hydroxyl-covered monoclinic HfO2(-111) with OH densities of 2.3 nm⁻² (terminal) and 2.3 nm⁻² (bridging), Hf atom (in C4H13HfN2O; bonded to O and 2 N, and to 2 O of the surface) of the adsorbed product of the step O-Hf(NMe2)3* + H2O → O-Hf(NMe2)2(OH)* + HNMe2 (earlier: Hf(NMe2)4 binds at O-H and loses NMe2 as HNMe2), adsorbed at a surface density of 0.76 × 10¹⁴ per cm² by r2SCAN ΔSCF on r2SCAN+rVV10 geometries (remark: its lab check passed, but had no case like this; the product may have lower forms; less sure for a transition metal in a compound) → core-level Hf 4f7/2 binding-energy shift (relative to the substrate's own line) -0.39 eV, initial-state part of the Hf 4f7/2 shift (relative to the substrate's own line) -0.61 eV, final-state (screening) part of the Hf 4f7/2 shift (relative to the substrate's own line) 0.22 eV
clean (110)-oriented GaAs surface, reaction SiH4(g) → SiH3* + H* (dissociative adsorption; SiH3 goes to the As atom and H to the Ga atom) at two top atoms that surface each other across a trough (bare Ga and bare As), surface supercell of 1.35 nm² by rev-vdW-DF2//r2SCAN+rVV10 (remark: not checked against measurements) → adsorption energy before reaction (negative if bound) -0.28 eV, reaction energy (from the separated reactants to the product) -0.14 eV
homogeneous gas reaction in which WF6 and BH3 swap ligands to yield WHF5 and BH2F by PW6B95-D3(BJ)//ωB97X-D3(BJ) (remark: not checked against measurements) → transition-state enthalpy at 298 K (relative to the separated reactants, singlet path, step 1 of 2) 26.0 kJ/mol
pristine TiN(100), (tert-butyl)(dimethylamino)dimethylsilane adsorbed, supercell area of 1.16 nm² by optB88-vdW//r2SCAN+rVV10 (remark: not checked against measurements) → molecular adsorption energy (negative if bound) -1.06 eV
δ-ZnCl2(100) surface, reaction Zn* + 2 Cl* + 2 THF(g) → Zn vacancy + ZnCl2(THF)2(g) at a top Zn atom (originally bonded to 4 Cl), cell area 1.82 nm² by HSE06-D3(BJ)//r2SCAN+rVV10 (remark: not checked against measurements) → overall reaction energy per atom removed 1.11 eV
anatase cell of 8 TiO2 units with 1 of its titanium atoms replaced by silicon, epitaxial (001) film at 0% misfit strain, P-42m symmetry, axes referred to the undistorted anatase cell, a ≤ b by LDA (remark: the same calculation in r2SCAN+rVV10 missed its lab check; r2SCAN+rVV10 missed a lab check of how strain shifts anatase's soft mode) → soft-mode frequency along a 263 cm-1, soft-mode frequency along b 263 cm-1, soft-mode frequency along c 236 cm-1, soft-mode share of the ionic permittivity along a 0.26, soft-mode share of the ionic permittivity along b 0.26, soft-mode share of the ionic permittivity along c 0.10
gaseous AlMe2(iPr), name: isopropyldimethylaluminium by CCSD(T)//ωB97X-D3(BJ) → vertical ionization energy 8.96 eV, adiabatic ionization energy 8.03 eV
reaction Ru(Me-amd)2* → Ru(Me-amd)* + Me-amd* on Ru(0001), Me-amd: N,N'-dimethylacetamidinate by harmonic transition-state theory on rev-vdW-DF2 (remark: this method missed its lab check on barriers) → log10 of the forward rate constant in s⁻¹ (200 °C) 7.9, log10 of the forward rate constant in s⁻¹ (300 °C) 9.5, log10 of the forward rate constant in s⁻¹ (400 °C) 10.7, log10 of the backward rate constant in s⁻¹ (300 °C, per site at unit coverages) 8.6